{"compound": "Lu2ScO2", "space_group": "I4/mmm, tetragonal", "system": "on the lattice of Lu2BiO2", "method": "DFT-r2SCAN", "remark": "doubtful: a control may not isolate what it is meant to, or may not be quite as described", "shear modulus (Hill average) [GPa]": 23.84, "Young's modulus (Hill average) [GPa]": 60.83}
{"compound": "Ba3FeSb2O6", "space_group": "P-3m1, trigonal", "method": "SCAN", "density of states within about 0.4 eV of the Fermi level [states/eV per atom]": 0.438, "spin polarisation near the Fermi level [%]": -56.00, "largest spin moment on one atom [μB]": 3.818}
{"compound": "P4SeO7", "space_group": "P-1, triclinic", "system": "at 2 GPa", "method": "r²SCAN+D3(BJ)", "volume [Å³/atom]": 13.9}
{"compound": "Sr2OsZnO6", "space_group": "C2/m, monoclinic", "method": "DFT-r2SCAN", "mean distance from the Os site to its 6 nearest neighbours [Å]": 1.930}
{"compound": "ordered MgSn0.5Si0.5As2", "space_group": "I-4, tetragonal", "system": "+1% biaxial strain in the (100) plane", "method": "GLLB-SC", "calculated band gap [eV]": 2.10}
{"compound": "Fe4PtPd3", "space_group": "C2/m, monoclinic", "method": "SevenNet-0 (machine-learned potential)", "energy of formation [eV/atom]": -0.13}
{"compound": "Ca3Ga2O6", "space_group": "I4/mmm, tetragonal", "system": "+2% uniaxial strain along [100]", "method": "evGW0@r²SCAN", "reflectance at 589 nm [%]": 8.841, "refractive index at 589 nm": 1.846, "extinction coefficient at 589 nm": 0.000, "refractive index at 193 nm": 2.141, "extinction coefficient at 193 nm": 0.185}
{"compound": "YPd2Ge2", "space_group": "I4/mmm, tetragonal", "method": "r²SCAN-L", "calculated band gap [eV]": 0.00}